DFT results

compound	space group	case	theory	κ_lat [W/mK]	lattice contribution to thermal conductivity in the isotopically pure limit [W/mK]	κL at 100 nm grain size [W/mK]	lattice thermal diffusivity [mm²/s]	CV [MJ/(m³ K)]	Cv-weighted anharmonic phonon linewidth as % of frequency
TiSi2O6	C2/c	300 K	DFT (r2SCAN)	10	11	7.2	4.7	2.24	1.2